Calculated properties

aqueous [HfF3(OH)3]²⁻ ion, octahedral, singlet; ωB97M-V/SMD//B3LYP-D4 with no outer waters; Wiberg index W_Hf–F 0.55; Hf–hydroxido Wiberg BO 0.66